First-principles data

- Cu2Al (Cmcm), (001) surface, 4.2 Å film: PBEsol surface energy per unit area 1.37 J/m²
- AgYO (P4/nmm): SevenNet-l3i5 (machine-learned potential) mean atomic volume 19.3 Å³ per atom
- beta-GaS (P6₃/mmc), Mo at the S position, 1 in 16: r²SCAN+rVV10 lattice parameter a 3.578 Å, lattice parameter c 15.13 Å, average of the 3 shortest interatomic distances from the doping site 2.687 Å, lattice volume change on a per-atom basis -2.634 %
- ScInGaN3 (Cc), neutral Sc vacancy, 36-atom cell, from the pure elements: PET-OMat-S (machine-learned potential) defect formation enthalpy ΔHf 9.28 eV
- ReLi₅N₄ (Pmmn), Tc at the Re position, 1 in 4: TASK photon energy at which the absorption coefficient reaches 10 μm⁻¹ 3.585 eV, optical reflectivity at a wavelength of 589 nm 15.74 %, refractive index at a wavelength of 589 nm 2.316, extinction coefficient at 589 nm 0.000, refractive index at a wavelength of 193 nm 1.888, extinction coefficient at 193 nm 1.234
- AlIn₄P₂As₃ (Cm): PBEsol electron effective mass 0.03 m₀
- FrRbK2Br3Cl (Pm): PET-MAD-S 1.6 (machine-learned potential) mean atomic volume 40.2 Å³ per atom
- D03 GaFe₃, Cu at the Fe position (next to 8 Fe), 1 in 24: PBEsol density of electronic states g(E) within roughly 0.4 eV on either side of the Fermi level 0.933 states/eV per atom, spin polarization ratio near the Fermi energy -30.06 %, maximum spin magnetic moment on a single atom 2.430 Bohr magnetons